Calculated properties

A neutral In vacancy (site 1 of 2) in In2GaAl4P7 [Cm] (28-atom cell) was studied in PBEsol, where its mean outward shift of the defect site's first shell of neighbours equals -0.247 Å and its largest shift of a host atom equals 0.394 Å.